Computed values

Formula; System; Theory; Remark; Result
zinc blende Ga0.75Sc0.25N doped with 16.7% La on the cation sites; cell and ions relaxed to zero stress, single Ga28Sc12La8N48 SQS cell; r2SCAN+rVV10; -; volume/cation 26.70 Å^3
Sc/Nb co-substituted Pca2₁ HfO2 (Sc on 3.12% of cation sites, Nb on 3.12% of cation sites); σ = 0, Hf30ScNbO64 SQS (one configuration), lowest path found for P reversal of 32 f.u., no constraint on the path; r2SCAN+rVV10; -; "cell volume per cation at the saddle point 32.77 Å^3; calculated band gap (at the transition state) 3.65 eV"
wurtzite GaN:Ge with 6.25% cation-site substitution and 2.08% of cation sites vacant for charge compensation; cell and ions relaxed to zero stress, single Ga44Ge3N48 SQS cell; r2SCAN+rVV10; -; "volume/cation 22.56 Å^3; c/a ratio 1.629; u_avg (wurtzite internal parameter) 0.3767"
O-substituted wurtzite AlN (anion-site fraction 6.25%) with compensating cation vacancies (cation-site fraction 2.08%); relaxed lattice, Al47N45O3 simulation cell; r2SCAN+rVV10; -; "volume/cation 20.70 Å^3; c/a ratio 1.599; u_avg (wurtzite internal parameter) 0.3824"
polar Pca2₁ orthorhombic ZrO2; εxx = εyy = 0% referred to the polar phase's (111) plane, this phase's own lowest-energy orientation; r2SCAN+rVV10; -; "volume/cation 33.89 Å^3; σ∥ (mean in-plane stress, tensile positive) -0.1 GPa"
La-doped antipolar orthorhombic Pbca ZrO2 with 6.25% La on the cation sites and 1.56% charge-compensating O vacancies on the O sites; cell and ions relaxed to zero stress, single Zr30La2O63 SQS cell; r2SCAN+rVV10; -; volume/cation 34.31 Å^3
antipolar orthorhombic (Pbca) ZrO2 with Gd on 6.25% of the cation sites and compensating vacancies on 1.56% of the O sites; clamped to the polar phase's (111) plane at +3% biaxial strain, in its own lowest orientation, one quasi-random Zr30Gd2O63 cell; r2SCAN+rVV10; -; "volume/cation 35.27 Å^3; σ∥ (mean in-plane stress, tensile positive) 8.6 GPa"
polar orthorhombic (Pca21) HfO2 with Sb on 18.8% of the cation sites and compensating vacancies on 4.69% of the O sites; stress-free, one quasi-random Hf26Sb6O61 cell, lowest unconstrained path found for polarization reversal in 32 formula units; r2SCAN+rVV10; -; "cell volume per cation at the saddle point 34.61 Å^3; calculated band gap (at the transition state) 2.86 eV"
Ge:Hf0.5Zr0.5O2 in the antipolar Pbca phase, 6.25 cation% Ge; in-plane lattice fixed to the polar phase's (111) plane at 0% biaxial strain, most stable orientation of this phase, one Hf15Zr15Ge2O64 special quasirandom structure; r2SCAN+rVV10; -; "volume/cation 33.18 Å^3; σ∥ (mean in-plane stress, tensile positive) 2.9 GPa"
Pca2_1 HfO2:Sn with 6.25% Sn on the cation sublattice and 3.12% uncompensated O vacancies on the O sublattice; zero external stress, single Hf30Sn2O62 SQS cell, concerted ferroelectric switching via tetragonal geometry; r2SCAN+rVV10; the tetragonal structure is distorted; "cell volume per cation at the saddle point 33.47 Å^3; calculated band gap (at the transition state) 3.23 eV"
Ca and Ge co-doped wurtzite AlN (8.33% and 8.33% of cation sites, respectively); σ = 0, Al40Ca4Ge4N48 SQS (one configuration), lowest path found for P reversal of 48 f.u., no constraint on the path; r2SCAN+rVV10; -; "cell volume per cation at the saddle point 22.19 Å^3; c/a ratio at the transition state 1.608; calculated band gap (at the transition state) 2.84 eV"
wurtzite AlN doped with 41.7% Sc on the cation sites; (0001) film, -1% epitaxial strain, one Al28Sc20N48 SQS supercell; r2SCAN+rVV10; -; "volume/cation 23.47 Å^3; c/a ratio 1.543; u_avg (wurtzite internal parameter) 0.3935; σ∥ (mean in-plane stress, tensile positive) -2.4 GPa"
wurtzite AlN with Sc on 29.2% of the cation sites; stress-free, one quasi-random Al34Sc14N48 cell; r2SCAN+rVV10; -; "volume/cation 22.73 Å^3; c/a ratio 1.545; u_avg (wurtzite internal parameter) 0.3922"
Al/W co-substituted Pca2₁ Hf0.5Zr0.5O2 (Al on 6.25% of cation sites, W on 3.12% of cation sites); cell and ions relaxed to zero stress, single Zr15Hf14Al2WO64 SQS cell; r2SCAN+rVV10; -; "volume/cation 33.17 Å^3; mean polar off-site displacement of the anion sublattice from fluorite 0.253 Å"
Hf-doped zinc-blende Al0.67Sc0.33N (18.8% of cation sites) with 6.25% compensating cation vacancies; cell and ions relaxed to zero stress, single Al20Sc16Hf9N48 SQS cell; r2SCAN+rVV10; -; volume/cation 25.24 Å^3
wz-AlN:B (16.7 at.% of cations) with B in unbroken [0001] columns; homogeneous ferroelectric switching via the layered hexagonal (h-BN-like) state, Al40B8N48 supercell, zero external stress; r2SCAN+rVV10; -; "cell volume per cation at the saddle point 18.35 Å^3; c/a ratio at the transition state 1.366; calculated band gap (at the transition state) 2.90 eV"